Calculated properties

With DD-PBE0 on HSE06 geometries, we obtain for interstitial manganese (Mn_i) in diamond cubic silicon (Fd-3m) (charge +2, spin 5/2, about Td symmetry, nucleus: Si with 4 Si at 2.36 to 2.43 Å and 1 Mn at 2.77 Å, 2.77 Å from the atom with the most spin, mean of 6 alike) a spin density integrated over the atom's Voronoi cell of 0.048 electrons.